DFT results

| formula | symmetry | functional | bulk elastic modulus [GPa] |
|---|---|---|---|
| CrPt$_{8}$ | I4/mmm, No. 139 | r2SCAN | 258 |
| Rh$_{3}$ZnAl$_{2}$ | P-3m1, No. 164 | r2SCAN | 210 |
| TlCu$_{3}$S$_{3}$ | Pm-3n, No. 223 | r2SCAN | 75 |
| Ag2SiS3 | P21/c | r²SCAN+D4 | 46 |
| SrCaGe | Pnma, No. 62 | r2SCAN | 36 |
| RbBiTe$_{2}$ | R-3m, No. 166 | r2SCAN | 27 |
| MgAu$_{2}$ | Cmcm, No. 63 | r2SCAN | 109 |
| beta-zirconium nitride chloride | - | r²SCAN+D4 | 48 |